Simulation summary

Calculations on HCOOH(a) → HCO(a) + OH(a) on Rh(211) precovered with 2.8 × 10¹⁴ CH$_{2}$CHCH$_{2}$/cm² (cell cross-section 1.07 nm^2) with rev-vdW-DF2 (remark: the layer rearranges into a higher form than its reference, and a lower one may exist) yield a d$_{TS}$(C-O), breaking bond of 1.98 Å, a magnitude of the imaginary frequency at the transition state in the rigid-slab approximation of 261 cm⁻¹, a net atomic Bader charges summed over the adsorbate in the transition state of -0.65 e and a ZPVE correction to the forward barrier height of -0.05 eV. Calculations on CH$_{3}$CO* → CH$_{3}$C* + O* on η2-CuAl(001) (Al/Cu-terminated, axis convention b < c < a) with rev-vdW-DF2 yield a d$_{TS}$(C-O), breaking bond of 2.29 Å, a magnitude of the imaginary frequency at the transition state in the rigid-slab approximation of 218 cm⁻¹, a net atomic Bader charges summed over the adsorbate in the transition state of -2.25 e and a ZPVE correction to the forward barrier height of -0.06 eV. Calculations on the reaction CH3OH* → CH3* + OH* on Mo(321) precovered with 3.6 N(CH3)2 per nm² (1.11 nm² cell) with rev-vdW-DF2 yield a d$_{TS}$(C-O), breaking bond of 1.94 Å, a magnitude of the imaginary frequency at the transition state in the rigid-slab approximation of 479 cm⁻¹, a net atomic Bader charges summed over the adsorbate in the transition state of -0.35 e and a ZPVE correction to the forward barrier height of -0.10 eV. Calculations on CO$_{2}$* scission to CO* + O* on Si-terminated Mo$_{3}$Si (110) precovered by 17.0 O nm⁻² (cell cross-section 1.35 nm^2) with rev-vdW-DF2 (remark: the layer has a lower arrangement that the search missed; the surface itself rearranges; counts from the reactant's rearranged layer; the top may be too high, as its layer is in a higher form than the reactant's; the search may have missed a lower arrangement of the layer; may include a further rebuilding of the surface) yield a d$_{TS}$(C-O), breaking bond of 1.78 Å, a magnitude of the imaginary frequency at the transition state in the rigid-slab approximation of 279 cm⁻¹, a net atomic Bader charges summed over the adsorbate in the transition state of -1.11 e and a ZPVE correction to the forward barrier height of -0.10 eV. Calculations on the reaction CO* → C* + O* on Si-terminated NiSi2(111) precovered with 7.8 CO per nm² (1.15 nm² cell) with rev-vdW-DF2 (remark: the layer has a lower arrangement that the search missed; the surface itself rearranges; the layer is metastable) yield a d$_{TS}$(C-O), breaking bond of 2.24 Å, a magnitude of the imaginary frequency at the transition state in the rigid-slab approximation of 262 cm⁻¹, a net atomic Bader charges summed over the adsorbate in the transition state of -2.84 e and a ZPVE correction to the forward barrier height of -0.05 eV.